First-principles data

1. AuCu$_{2}$SbS$_{4}$ in Fmm2, #42: TM D(E) averaged from about 0.4 eV below to about 0.4 eV above E$_{F}$ 0.241 states/eV per atom
2. ScNi$_{2}$Si in P6$_{3}$/mmc, #194, neutral vacant scandium site ($\mathrm{Vac_{Sc}}$), 32-atom supercell, referenced to the pure elements: hybrid DFT (HSE06) (remark: doubtful: it includes the strain energy of another functional's geometry) formation energy 4.54 eV
3. Mn$_{4}$CuAl$_{5}$ in P4/mmm, #123, neutral aluminum on the manganese site ($\mathrm{Al_{Mn}}$) (site 2 of 2), 40-atom simulation cell: N12 D(E) averaged from about 0.4 eV below to about 0.4 eV above E$_{F}$ 0.570 states/eV per atom, spin polarisation near the Fermi level -27.30 %, cell spin magnetic moment 32.7 μ_B, largest local magnetic moment (spin contribution) 2.325 μ_B
4. W$_{5}$Mo$_{3}$ in P4/mmm, #123, (110) slab, 6.7 Å thick layer: DFT (r2SCAN) workfunction 4.80 eV
5. zircon-type scandium orthovanadate in I4$_{1}$/amd, #141, substitutional titanium impurity at the vanadium site ($\mathrm{Ti_{V}}$), 1 out of 8: DFT (r2SCAN) unit cell dimension a 6.785 Å, c-axis lattice parameter 6.159 Å, average distance from the impurity site to the 4 nearest atoms 1.802 Å, relative change in volume per atom 0.840 %
6. Sc5ZrP6 in C2/m, neutral Zr-on-Sc antisite (site 2 of 3), 36-atom cell, from the pure elements: optB86b-vdW (remark: doubtful: it includes the strain energy of another functional's geometry) formation energy 0.19 eV
7. Na2HgF4 in C2/m, (001) surface, 5.1 Å film: DFT-PBEsol surface energy γ 0.24 J m-2
8. In$_{2}$BiSe$_{4}$ in Imma, #74, substitutional arsenic impurity at the selenium site ($\mathrm{As_{Se}}$) (next to 1 Bi and 3 In), 1 out of 16: DFT (r2SCAN) D(E) averaged from about 0.4 eV below to about 0.4 eV above E$_{F}$ 0.211 states/eV per atom
9. PtAu$_{3}$ in Pmmm, #47, neutral vacant gold site ($\mathrm{Vac_{Au}}$) (next to 10 Au and 2 Pt), 32-atom simulation cell: DFT (r2SCAN) mean outward displacement of first-shell atoms from the defect site -0.054 Å, displacement d$_{max}$ of the most displaced host atom 0.070 Å
10. Cd$_{4}$S$_{3}$Se in C2/m, #12: DFT-PBEsol D(E) averaged from about 0.4 eV below to about 0.4 eV above E$_{F}$ 0.225 states/eV per atom
11. LaAgZn2 in Fm-3m, (110) surface, 4.8 Å film: TM calculated VBM–CBM gap 0.00 eV
12. Ni$_{3}$Au$_{2}$In$_{2}$ in R$\bar{3}$m, #166: MACE-MPA-0 (machine-learned potential) atomic volume 16.3 Å^3/atom
13. Rb$_{4}$K$_{4}$Ag$_{4}$AsP$_{3}$ in Cm, #8: hybrid DFT (HSE06) enthalpy of mixing ΔH$_{mix}$ from the P21/m end members RbKAgP and RbKAgAs 0.608 meV atom⁻¹
14. Ta$_{5}$Mo in P4/mmm, #123: DFT-PBEsol (remark: without LO-TO splitting) highest-frequency Γ mode without LO–TO splitting 212 cm^-1
15. TaPd$_{8}$ in I4/mmm, #139, (100) slab, 4.1 Å thick layer: v2-sregTM workfunction 4.72 eV
16. BaMg$_{8}$Al$_{4}$ in I4/mmm, #139, neutral interstitial barium ($\mathrm{Ba_{i}}$), 52-atom supercell, referenced to the pure elements: PET-MAD-S 1.6 (machine-learned potential) formation energy 2.87 eV
17. Sc$_{4}$C$_{2}$F$_{3}$, 2D sheet: DFT (r2SCAN) workfunction 3.67 eV
18. B1 strontium monoxide, substitutional calcium impurity at the strontium site ($\mathrm{Ca_{Sr}}$), 1 out of 16: DFT (r2SCAN) substitution energy E$_{sub}$ -0.24 eV
19. FePd$_{2}$Ni$_{6}$ in C2/m, #12, (010) slab, 7.1 Å thick layer: hybrid DFT (HSE06) total magnetic moment per atom 1.03 μB/atom
20. Pb$_{5}$Se$_{4}$Te in Immm, #71, (010) slab, 9.3 Å thick layer: hybrid DFT (HSE06) ionisation energy 4.79 eV
21. NbRh in Pmma, (110) surface, 5.1 Å film: PET-MAD-S 1.6 (machine-learned potential) surface energy γ 2.69 J m-2
22. LaTa2N4 in Cmcm, Hf substituting for La, 1 in 6: DFT (r2SCAN) substitution energy E$_{sub}$ 0.79 eV
23. full-Heusler Co$_{2}$MnGa: DFT (LDA) D(E) averaged from about 0.4 eV below to about 0.4 eV above E$_{F}$ 0.742 states/eV per atom, spin polarisation near the Fermi level 62.01 %, largest local magnetic moment (spin contribution) 2.487 μ_B [experiment: ordered moment = 3 μB (L21, for Mn)]
24. Ga$_{2}$Te$_{2}$S$_{3}$ in C2/m, #12: rev-vdW-DF2 hole effective mass (harmonic mean over directions) 0.193 m_e, G$_{H}$ 12.22 GPa, VRH-averaged elastic modulus E 30.85 GPa, maximum phonon frequency at Γ (simulation cell) 317.1 cm^-1, ν (Hill average) 0.263
25. potassium hexafluoroplatinate(V) in R$\bar{3}$m, #166, (11$\bar{2}$0) slab, 3.8 Å thick layer: DFT-PBEsol workfunction 7.95 eV
26. Nb12InSb3 in Pmmm, neutral C interstitial, 32-atom cell: MS0 (remark: doubtful: the average over energy may be far from the value at the Fermi level itself, and can even change the other way) D(E) averaged from about 0.4 eV below to about 0.4 eV above E$_{F}$ 0.673 states/eV per atom
27. Ta$_{2}$V$_{4}$FeIr in Pm, #6: PET-OMat-S (machine-learned potential) atomic volume 14.5 Å^3/atom
28. Ga2S2Te in I41md: OFR2 calculated largest energy gap near the Fermi level 2.298 eV, calculated HOMO-LUMO gap 2.298 eV
29. Hf2ZrAl in P4/mmm, Si substituting for Al, 1 in 8: vdW-DF-cx (remark: doubtful: it includes the strain energy of another functional's geometry) substitution energy E$_{sub}$ -0.31 eV
30. ZrCuGa in Imm2, #44, neutral vacant zirconium site ($\mathrm{Vac_{Zr}}$) (site 2 of 2), 24-atom simulation cell: r²SCAN+SOC D(E) averaged from about 0.4 eV below to about 0.4 eV above E$_{F}$ 0.614 states/eV per atom
31. PdAgSn$_{4}$ in P4/mmm, #123, (101) slab, 3.8 Å thick layer: DFT (r2SCAN) (remark: doubtful) D(E) averaged from about 0.2 eV below to about 0.2 eV above E$_{F}$ 0.504 states/eV per atom
32. Zr$_{5}$Ti$_{3}$Pd$_{2}$Au$_{2}$ in Imm2, #44: DFT-PBEsol formation energy per atom -0.41 eV atom⁻¹